{"formula": "SnAl3In4Mg3SbN12", "sg": "P1", "xc": "r2SCAN", "net magnetic moment μ [μ_B/atom]": 0.00}